ScCoC [P4_2/mmc], AFM, alternating (001) planes; DFT-LDA; N(E) within ~0.4 eV of E_F 0.673 states/eV per atom
TiMoN [I4_1md]; GGA-PBEsol; N(E) within ~0.2 eV of E_F 0.830 states/eV per atom
YW4Cu3O12 [Im-3], on the lattice of YCr4Cu3O12; optB88-vdW; N(E) within ~0.4 eV of E_F 0.408 states/eV per atom
Li2InBiCl6 [R-3]; MACE-MPA-0 (machine-learned potential); compression modulus 15 GPa
Sr2PbS3 [Immm]; GGA-PBEsol; mean high-frequency relative permittivity 7.029; directionally averaged long-wavelength refractive index 2.651
ordered SnS1.5Se0.5 [C2/m]; rev-vdW-DF2; formation energy -0.46 eV atom⁻¹
LiLuNiPb [F-43m], biaxial ε_∥ = +1%, (001) plane; GGA-PBEsol (remark: doubtful: the k-points may have missed a band edge, or a crossing of bands); computed lowest direct bandgap 0.850 eV
ordered Ga0.8Al0.2P [I-4m2], 4.5 GPa; HSE06 hybrid DFT (remark: doubtful); refractive index n (λ = 193 nm) 2.145